| formula | space group | functional | remark | top optical phonon [cm-1] |
|---|---|---|---|---|
| orthorhombic Mo-Ta-W compound MoTaW2 | Cmm2, orthorhombic | PET-OMat-S (machine-learned potential) | without LO-TO splitting | 226 |